r2SCAN run on Ba2TiO4 (Ama2) finished: total magnetic moment per atom = 0.0 Bohr magnetons per atom
r2SCAN run on Rb2Zn2O3 (#12) finished: total magnetic moment per atom = 0.0 Bohr magnetons per atom
PBEsol run on Li7N2F (#160) finished: total magnetic moment per atom = 0.0 Bohr magnetons per atom
r2SCAN+U run on KMn4NCl6 (#143) finished: total magnetic moment per atom = 0.0 Bohr magnetons per atom
r2SCAN run on KSiSb (#186) finished: total magnetic moment per atom = 0.0 Bohr magnetons per atom
rev-vdW-DF2 run on RbAuO (#139) finished: total magnetic moment per atom = 0.0 Bohr magnetons per atom
r2SCAN+rVV10 run on LaYbSb (#139) finished: total magnetic moment per atom = 0.0 Bohr magnetons per atom
PBE run on LaRh2Tl (P63/mmc) finished: total magnetic moment per atom = 0.0 Bohr magnetons per atom
r2SCAN run on Y2Pt3Si2 (#55) finished: total magnetic moment per atom = 0.0 Bohr magnetons per atom
r2SCAN+D4 run on Li2ZrSiO5 (#129) finished: total magnetic moment per atom = 0.0 Bohr magnetons per atom
r2SCAN+rVV10 run on Sr3Fe2O5(OH)4 (P1) finished: total magnetic moment per atom = 0.0 Bohr magnetons per atom
r2SCAN+rVV10 run on formic acid (CH2O2) finished: total magnetic moment per atom = 0.0 Bohr magnetons per atom